Task: estimate the HISS result for an O vacancy near the interface of amorphous HfO2 on amorphous InGa3Zn2O8 (1.4 Å into the amorphous InGa3Zn2O8 from interface 1) (remark: one site in one model; one charge is only metastable; the glass itself may hold the carrier; includes a wider rearrangement of the stack; a lower structure may be missing; the same calculation in HSE06 missed its lab check).
Answer: thermodynamic transition level ε(+2/0) relative to the valence band maximum of amorphous InGa3Zn2O8 4.57 eV